DFT results

HISS gives a film with its surfaces parallel to the (001) planes of Sc2TaNbGe2 (thickness ≈ 15 Å, Zr substituted for the outermost Sc) a N(E) within ~0.2 eV of EF of 0.799 states/eV per atom.